First-principles data

According to DFT-HSE06, F_N near the Si3N4/GaN heterointerface on the polar faces (at a depth of 6.1 Å in GaN, measured from interface 1 between its Ga face (0001) and Si3N4) (remark: one site in one model; this method missed its lab check) has a (+2/0) charge transition level above the VBM of GaN of 2.60 eV. According to HISS, near-interface N vacancy in HfO2/GaN(0001) (at a depth of 1.5 Å in GaN, measured from interface 1 between its Ga face (0001) and HfO2) (remark: one site in one model; the defect moves or rebonds away from this site; includes a wider rearrangement of the stack; the same calculation in HSE06 missed its lab check) has a (+3/+1) charge transition level above the VBM of GaN of 1.97 eV. According to DFT-r2SCAN, an N vacancy with added H near the interface of SiO2 on the polar faces of GaN (at a depth of 1.3 Å in GaN, measured from interface 1 between its Ga face (0001) and SiO2) (remark: one site in one model; one charge is only metastable; the passivant doesn't stay bonded at the defect; includes a wider rearrangement of the stack; its depth differs with its charge; the same calculation in HSE06 missed its lab check) has a (0/-1) charge transition level above the VBM of GaN of 3.81 eV and a (0/-2) charge transition level above the VBM of GaN of 3.24 eV. According to TASK, a nitrogen dangling bond with three Ga neighbours plus an added F atom, near the interface of an Al2SiO5 on GaN(0001) stack (at a depth of 1.2 Å in GaN, measured from interface 2 between its N face (000-1) and Al2SiO5) (remark: one site in one model; a metastable level in HSE06; a lower structure may be missing; the carrier is trapped on other atoms nearby; the same calculation in HSE06 missed its lab check) has a (+1/0) charge transition level above the VBM of GaN of 0.03 eV.